{"compound": "beta-Ca2SiO4", "space_group": "P21/c", "method": "r2SCAN + spin-orbit coupling", "VB spin splitting [meV]": 0.00, "coefficient α of the SOC-induced valence-band spin splitting [eV Å]": 0.00, "spin-splitting energy ΔE (CB) [meV]": 0.00, "linear spin-splitting coefficient of the conduction band [eV Å]": 0.00}
{"compound": "trigonal potassium tantalum molybdenum oxide (KTaMoO6)", "space_group": "P3, #143", "method": "r2SCAN + spin-orbit coupling", "VB spin splitting [meV]": 36, "coefficient α of the SOC-induced valence-band spin splitting [eV Å]": 0.16, "spin-splitting energy ΔE (CB) [meV]": 24}
{"compound": "monoclinic CsRb2Ge2Cl7", "space_group": "C2/m, #12", "method": "r2SCAN + spin-orbit coupling", "VB spin splitting [meV]": 0.00, "coefficient α of the SOC-induced valence-band spin splitting [eV Å]": 0.00, "spin-splitting energy ΔE (CB) [meV]": 0.00, "linear spin-splitting coefficient of the conduction band [eV Å]": 0.00}
{"compound": "monoclinic Cs3In3(PO4)4", "space_group": "C2/c, #15", "method": "r2SCAN + spin-orbit coupling", "VB spin splitting [meV]": 0.00, "coefficient α of the SOC-induced valence-band spin splitting [eV Å]": 0.00, "spin-splitting energy ΔE (CB) [meV]": 0.00, "linear spin-splitting coefficient of the conduction band [eV Å]": 0.00}
{"compound": "monoclinic C6H8CdN10S2", "space_group": "P2_1/c, #14", "method": "r2SCAN + spin-orbit coupling", "VB spin splitting [meV]": 0.00, "coefficient α of the SOC-induced valence-band spin splitting [eV Å]": 0.00, "spin-splitting energy ΔE (CB) [meV]": 0.00, "linear spin-splitting coefficient of the conduction band [eV Å]": 0.00}
{"compound": "orthorhombic thallium silver selenide (TlAgSe)", "space_group": "Pnma, #62", "method": "r2SCAN + spin-orbit coupling", "VB spin splitting [meV]": 0.00, "coefficient α of the SOC-induced valence-band spin splitting [eV Å]": 0.00, "spin-splitting energy ΔE (CB) [meV]": 0.00, "linear spin-splitting coefficient of the conduction band [eV Å]": 0.00}
{"compound": "orthorhombic yttrium uranium oxide (Y2UO6)", "space_group": "Immm, #71", "method": "r2SCAN + spin-orbit coupling", "VB spin splitting [meV]": 0.00, "coefficient α of the SOC-induced valence-band spin splitting [eV Å]": 0.00, "spin-splitting energy ΔE (CB) [meV]": 0.00, "linear spin-splitting coefficient of the conduction band [eV Å]": 0.00}
{"compound": "tetragonal SiS2", "method": "r2SCAN + spin-orbit coupling", "VB spin splitting [meV]": 14, "spin-splitting energy ΔE (CB) [meV]": 0.00}
{"compound": "tetragonal rubidium lithium zinc oxide (RbLiZnO2)", "space_group": "I-4m2, #119", "method": "r2SCAN + spin-orbit coupling", "VB spin splitting [meV]": 5, "spin-splitting energy ΔE (CB) [meV]": 0.00}
{"compound": "CH5ClN6", "space_group": "P21/c", "method": "r2SCAN + spin-orbit coupling", "VB spin splitting [meV]": 0.00, "coefficient α of the SOC-induced valence-band spin splitting [eV Å]": 0.00, "spin-splitting energy ΔE (CB) [meV]": 0.00, "linear spin-splitting coefficient of the conduction band [eV Å]": 0.00}
{"compound": "K5CuAs2", "space_group": "P63/mmc", "method": "r2SCAN + spin-orbit coupling", "VB spin splitting [meV]": 0.00, "coefficient α of the SOC-induced valence-band spin splitting [eV Å]": 0.00, "spin-splitting energy ΔE (CB) [meV]": 0.00, "linear spin-splitting coefficient of the conduction band [eV Å]": 0.00}
{"compound": "triclinic OsSi4As4", "space_group": "P1, #1", "method": "r2SCAN + spin-orbit coupling", "VB spin splitting [meV]": 15, "coefficient α of the SOC-induced valence-band spin splitting [eV Å]": 0.27, "spin-splitting energy ΔE (CB) [meV]": 30}
{"compound": "monoclinic In3AsS3", "space_group": "Cm, #8", "method": "r2SCAN + spin-orbit coupling", "VB spin splitting [meV]": 2, "spin-splitting energy ΔE (CB) [meV]": 0.00, "linear spin-splitting coefficient of the conduction band [eV Å]": 0.08}
{"compound": "monoclinic calcium bismuth phosphide (Ca6Bi3P)", "space_group": "P2_1/c, #14", "method": "r2SCAN + spin-orbit coupling", "VB spin splitting [meV]": 0.00, "coefficient α of the SOC-induced valence-band spin splitting [eV Å]": 0.00, "spin-splitting energy ΔE (CB) [meV]": 0.00, "linear spin-splitting coefficient of the conduction band [eV Å]": 0.00}
{"compound": "monoclinic C4H8AgNO4S2", "space_group": "P2_1/c, #14", "method": "r2SCAN + spin-orbit coupling", "VB spin splitting [meV]": 0.00, "coefficient α of the SOC-induced valence-band spin splitting [eV Å]": 0.00, "spin-splitting energy ΔE (CB) [meV]": 0.00, "linear spin-splitting coefficient of the conduction band [eV Å]": 0.00}
{"compound": "RbPHSe3", "space_group": "C2/m", "method": "r2SCAN + spin-orbit coupling", "VB spin splitting [meV]": 0.00, "coefficient α of the SOC-induced valence-band spin splitting [eV Å]": 0.00, "spin-splitting energy ΔE (CB) [meV]": 0.00, "linear spin-splitting coefficient of the conduction band [eV Å]": 0.00}